{"compound": "B_Si at the TiSi(101)/Si(001) interface", "system": "sheet concentration of 1.69×10¹⁴ atoms/cm²", "method": "HSE06 hybrid DFT", "remark": "a lone dopant may differ; an idealized interface; the same calculation in r2SCAN failed its lab check", "site energy w.r.t. the main interface site (substitutional, bulk-like Si) [eV]": 0.85, "site energy when replacing a host atom in the third silicon atomic layer, with the main interface site taken as zero [eV]": 0.39, "energy of the substitutional solute in the first atomic layer on the Si side, relative to the primary interface site [eV]": 0.00, "substitutional impurity energy on the silicon site in the bulk region of TiSi, referenced to the principal interface site [eV]": 0.42}
{"compound": "SrPd5 (0001) [P6/mmm] on a sodium lutetium sulfide (10-14) [R-3m] substrate", "method": "r2SCAN+rVV10", "shortest film–substrate distance [Å]": 2.32, "interface dipole (ID) [eV]": 1.26}
{"compound": "Al(111) on TeO2(101) (paratellurite structure)", "method": "r2SCAN+rVV10", "remark": "the interface didn't stay intact; this method failed its lab check", "interface separation energy [J/m²]": 2.34, "work of adhesion (limited to the metal's work of cohesion) [J/m²]": 2.06, "contact angle (CA) [degrees]": 0}
{"compound": "β-Al0.25In0.25Ga1.5O3–β-Al1.5In0.5O3 heterointerface, strained to β-Al0.25In0.25Ga1.5O3 (−201)", "method": "a dielectric-dependent hybrid + spin-orbit coupling", "band offset CBM(β-Al1.5In0.5O3) − CBM(β-Al0.25In0.25Ga1.5O3) [eV]": 0.912, "theoretical band gap Eg of β-Al0.25In0.25Ga1.5O3 [eV]": 4.949, "theoretical band gap Eg of β-Al1.5In0.5O3 [eV]": 6.077}
{"compound": "AlInP2 (100) [P-4m2] [zincblende (110)] on a Ga2AsP (100) [P-4m2] [zincblende (110)] substrate", "method": "r2SCAN+rVV10", "work of separation per unit interface area [J/m²]": 2.16, "shortest cross-interface distance d_min [Å]": 2.34, "interfacial dipole step Δ_dip [eV]": 0.00}
{"compound": "dicalcium silicide (011) [Pnma]/zirconium trisulfide (001) [P2_1/m] heterojunction", "method": "r2SCAN+rVV10 with HSE06 band edges", "band offset VBM(Ca2Si) − VBM(ZrS3) [eV]": 1.52, "band offset CBM(Ca2Si) − CBM(ZrS3) [eV]": 0.24}
{"compound": "monolayer MoSi2N4 on Pd(100)", "method": "r2SCAN+rVV10 with HSE06 band edges", "remark": "this method failed a lab check: a barrier's change between two contacts, against spectra", "ΦBn [eV]": 0.504, "ΦBp [eV]": 1.873}
{"compound": "Ta3S2 (010) [Aem2] on a strontium orthovanadate (01-12) [R-3m] substrate", "method": "r2SCAN+rVV10", "remark": "this method failed a lab check: work of separation", "work of separation per unit area [J/m²]": 0.66}
{"compound": "lanthanum indate (110) [Pnma] on a CaNb2O4 (010) [Pbcm] substrate", "method": "r2SCAN+rVV10", "work of separation per unit area [J/m²]": 1.65, "shortest film–substrate distance [Å]": 2.21, "interface dipole (ID) [eV]": 0.82}
{"compound": "holmium monosulfide (100) [Fm-3m] on an antimony trisulfide (100) [Pnma] substrate", "method": "r2SCAN+rVV10", "shortest film–substrate distance [Å]": 2.67, "interface dipole (ID) [eV]": -1.55}
{"compound": "Al0.75Ga0.25As–In0.5Ga0.5As0.0625P0.9375 heterointerface, strained to GaAs (110)", "method": "HSE06 + spin-orbit coupling", "band offset CBM(In0.5Ga0.5As0.0625P0.9375) − CBM(Al0.75Ga0.25As) [eV]": -0.099, "band offset VBM(Al0.75Ga0.25As) − VBM(In0.5Ga0.5As0.0625P0.9375) [eV]": 0.007, "theoretical band gap Eg of Al0.75Ga0.25As [eV]": 1.954, "theoretical band gap Eg of In0.5Ga0.5As0.0625P0.9375 [eV]": 1.862}
{"compound": "GaAs0.375P0.1875Sb0.4375–Zn0.4375Cd0.1875Mg0.375Se heterointerface, strained to InP (110)", "method": "HSE06 + spin-orbit coupling", "band offset VBM(GaAs0.375P0.1875Sb0.4375) − VBM(Zn0.4375Cd0.1875Mg0.375Se) [eV]": 1.656, "theoretical band gap Eg of GaAs0.375P0.1875Sb0.4375 [eV]": 0.730, "theoretical band gap Eg of Zn0.4375Cd0.1875Mg0.375Se [eV]": 2.404}
{"compound": "Zn_Ge or Zn_Si at the Si0.5Ge0.5/Ge(001) heterointerface", "system": "sheet concentration of 1.55×10¹⁴ atoms/cm²", "method": "r2SCAN meta-GGA", "remark": "the alloy is an ordered stand-in", "site energy w.r.t. the main interface site (substitutional, bulk-like Ge) [eV]": -0.05, "energy for Ge-site substitution in the sixth atomic plane of Ge with respect to the main interfacial site [eV]": -0.04, "site energy when replacing a host atom in the third germanium atomic layer, with the main interface site taken as zero [eV]": 0.00, "E_rel (substitutional, Ge atomic layer 2, main interface site = 0) [eV]": 0.02, "energy of the substitutional solute in the first atomic layer on the Ge side, relative to the primary interface site [eV]": 0.13, "energy on the Si site in the first atomic layer of Si0.5Ge0.5 relative to the main interface site [eV]": 0.15}
{"compound": "gallium nitride (100) [F-43m] on a cadmium selenide (10-10) [P6_3mc] substrate", "method": "r2SCAN+rVV10", "work of separation per unit area [J/m²]": 1.71, "shortest film–substrate distance [Å]": 2.20, "interface dipole (ID) [eV]": -1.82}
{"compound": "4H-SiC–a-Ta2Ti2O9 interface", "method": "r2SCAN with hybrid band edges", "remark": "a learned potential made the glass; this method failed a lab check: barrier for electrons", "conduction band offset (CBO, barrier for electrons) [eV]": -0.061}
{"compound": "iridium monosilicide (011) [Pnma] on an indium phosphate (010) [Cmcm] substrate", "method": "r2SCAN+rVV10", "remark": "this method failed a lab check: work of separation", "work of separation per unit area [J/m²]": 1.64}
{"compound": "MnPd3 contact on 4H-SiC (000-1)", "method": "r2SCAN with HSE06 band edges", "remark": "this method failed its lab check", "ΦBn [eV]": 1.01, "ΦBp [eV]": 2.12}
{"compound": "Zn_Ga or Zn_In at the In0.5Ga0.5As/InP(001) interface", "system": "sheet concentration of 1.43×10¹⁴ atoms/cm²", "method": "HSE06 hybrid DFT", "substitutional impurity energy on the indium site in the bulk region of InP, referenced to the principal interface site [eV]": 0.25, "energy on the In site in the first atomic layer of InP relative to the main interface site [eV]": 0.06, "energy at the Ga site in the second atomic layer of In0.5Ga0.5As relative to the main interface site [eV]": 0.00, "substitutional impurity energy on the gallium site in the bulk region of In0.5Ga0.5As, referenced to the principal interface site [eV]": -0.04}
{"compound": "R-3m Sb(0001) on P42/ncm AuI(001)", "method": "r2SCAN+rVV10 with HSE06 band edges", "remark": "this method failed a lab check: a barrier's change between two metals on one substrate", "ΦBn [eV]": 0.97, "ΦBp [eV]": 1.13}
{"compound": "cadmium tin phosphide (110) [I-42d]/gallium arsenide (110) [F-43m] heterojunction", "method": "HSE06 hybrid DFT", "remark": "not checked against measurements", "band offset VBM(CdSnP2) − VBM(GaAs) [eV]": -0.31, "band offset CBM(CdSnP2) − CBM(GaAs) [eV]": -0.45}
{"compound": "silica (110) [I-42d]/calcium chloride (010) [Pnnm] heterojunction", "method": "r2SCAN+rVV10 with HSE06 band edges", "band offset VBM(SiO2) − VBM(CaCl2) [eV]": -1.14, "band offset CBM(SiO2) − CBM(CaCl2) [eV]": -0.36}
{"compound": "interface between ruthenium (0001) and Ti-ended titanium diboride (0001) (aluminium diboride type)", "method": "r2SCAN+rVV10", "interface separation energy [J/m²]": 5.93, "work of adhesion (limited to the metal's work of cohesion) [J/m²]": 5.93, "contact angle (CA) [degrees]": 34, "metal–substrate distance [Å]": 2.24}
{"compound": "gadolinium disilicide contact on silicon (100), with interfacial Te", "method": "r2SCAN with HSE06 band edges", "remark": "this method failed its lab check; 4f levels left out", "ΦBn [eV]": 0.52, "ΦBp [eV]": 0.60}
{"compound": "vanadium dihydride contact on germanium (100)", "method": "r2SCAN meta-GGA", "interfacial energy σ [J/m²]": 1.26}
{"compound": "PdTe2 on 4H-SiC(0001)", "method": "r2SCAN meta-GGA", "interfacial energy σ [J/m²]": 1.23}
{"compound": "zirconium diboride (10-11) [P6/mmm] on a silver indium oxide (01-12) [R-3m] substrate", "method": "r2SCAN+rVV10", "shortest film–substrate distance [Å]": 1.43, "interface dipole (ID) [eV]": -0.66}
{"compound": "monolayer SnO on CoSi2(111)", "method": "r2SCAN+rVV10", "remark": "the sheet didn't stay whole", "work of adhesion W_adh for rigid separation [J/m²]": 1.248, "interlayer spacing at the contact [Å]": 2.28, "WF of the contact [eV]": 5.321, "sheet-induced vacuum level shift [eV]": -1.632}
{"compound": "interface between gallium (010) and barium fluoride (111) (fluorite type)", "method": "r2SCAN+rVV10", "metal–substrate distance [Å]": 1.67}
{"compound": "copper aluminum diselenide (110) [I-42d] on a zinc germanium phosphide (110) [I-42d] substrate", "method": "r2SCAN+rVV10", "work of separation per unit interface area [J/m²]": 1.60, "shortest cross-interface distance d_min [Å]": 2.20, "interfacial dipole step Δ_dip [eV]": -0.10}
{"compound": "cesium oxide (10-14) [R-3m] on a ruthenium diphosphide (101) [Pnnm] substrate", "method": "r2SCAN+rVV10", "work of separation per unit area [J/m²]": 1.66, "shortest film–substrate distance [Å]": 1.64, "interface dipole (ID) [eV]": -4.74}
{"compound": "F-43m SiC(110) on I-42d CuAlTe2(110)", "method": "r2SCAN+rVV10", "work of separation per unit area [J/m²]": 1.41, "shortest film–substrate distance [Å]": 1.99, "interface dipole (ID) [eV]": 0.38}
{"compound": "K0.5Ag0.5TaO3–Sr0.5Pb0.5SnO3 heterointerface, strained to Sr0.5Pb0.5SnO3 (001)", "method": "a dielectric-dependent hybrid + spin-orbit coupling", "remark": "this method failed a lab check: barrier for electrons", "band offset CBM(Sr0.5Pb0.5SnO3) − CBM(K0.5Ag0.5TaO3) [eV]": 0.082}